DFT results

Task: estimate the DFT (r2SCAN) result for CaSr3Sb2O (space group #71).
Answer: static permittivity 22.7

Q: What does r²SCAN+rVV10 give for CaLiP (space group #62)?
A: The static permittivity is 16.1.

Q: What does DFT (r2SCAN) give for MgSO4 (space group Cmcm)?
A: The static permittivity is 6.4.
As measured, MgSO4 (phase not stated) has a static permittivity of 8.2 (293 K, at 500 kHz).

Task: estimate the r²SCAN+rVV10 result for Rb2I6BrCl (space group #1).
Answer: static permittivity 15.6

Q: What does r²SCAN+rVV10 give for WRb2Se4 (space group #62)?
A: The static permittivity is 7.4.

Task: estimate the r²SCAN+rVV10 result for LaZnAsTe (space group R3m).
Answer: static permittivity 26.5

Q: What does r²SCAN+rVV10 give for K2TeI2Cl4 (space group #12)?
A: The static permittivity is 7.5.

Q: What does hybrid DFT (HSE06) give for antifluorite Mg2Si?
A: The static permittivity is 20.4.
Experiment gives it a static permittivity of 18.8.

Q: What does DFT (r2SCAN) give for NaLi3S2O8 (space group #143)?
A: The static permittivity is 6.9.

Q: What does hybrid DFT (HSE06) give for CsLi2Sb (space group Fm-3m)?
A: The static permittivity is 45.4.

Task: estimate the DFT (r2SCAN) result for Pb2VO2(SeO3)2Cl (space group P21).
Answer: static permittivity 24.9

Q: What does DFT (r2SCAN) give for SnCuLa3S7 (space group #173)?
A: The static permittivity is 16.3.